Simulation summary

Task: estimate the r²SCAN result for the 12 O atoms (those within 4 Å of the defect) at an O vacancy (charge +2; the missing O was bonded to 1 In, 1 Ga and 2 Zn; nearest metals Zn at 2.1 Å, Zn at 2.2 Å, Ga at 2.2 Å, In at 2.3 Å and Ga at 2.9 Å) in amorphous phase of InGaZnO4 (3 K/ps quench) (remark: not checked against measurements; a learned potential made the glass; without the cell's charged background, about 0.2 eV higher per unit of positive charge).
Answer: mean initial-state ΔEB(O 1s) relative to the same atoms with no defect 0.16 eV